silicon (001) (clean, 2x1 reconstruction), band of the twist of BH2 bonded to Si and Sn (mixed with the bend of SiH bonded to B, two Si and Sn; one mode per cell) at the reacting site after the step BH3(g) → BH2* + H* (at the two atoms of one dimer (bare Si and bare Sn)), computational cell 2.4 nm² in area by DFT (PBEsol) (remark: the product may have lower forms) => harmonic frequency ω 633 1/cm
amorphous Ru<sub>46</sub>W<sub>28</sub>N<sub>26</sub> with one W atom replaced by Hf, averaged over the different sites by PBEsol on r2SCAN geometries (remark: not checked against measurements; a learned potential made the glass; only 2 sites gave a value) => E<sub>f</sub> of the substitutional defect relative to bulk Hf and bulk W -1.83 eV
gas-phase protolysis SiH(N(CH3)2)3 + HBr → SiBr(N(CH3)2)3 + H2 by PBE0-D3(BJ)//ωB97X-D3(BJ) (remark: the same calculation in ωB97M-V missed its lab check on activation energies) => ΔH‡(298 K) relative to separated reactants on the singlet surface 84.8 kJ/mol
hexagonal lanthanum oxide (P-3m1), O self-interstitial (O<sub>i</sub>), total magnetic moment 0 μB for q = +2 and 1 μB for q = +1, metastable configuration at q = +1 by HISS (remark: one charge is never the lowest (negative U); one vibration describes it poorly; from an extrapolated curve; such values missed their lab check) => S (q = +2, from the q = +1 geometry) 47, S (q = +1, from the q = +2 geometry) 200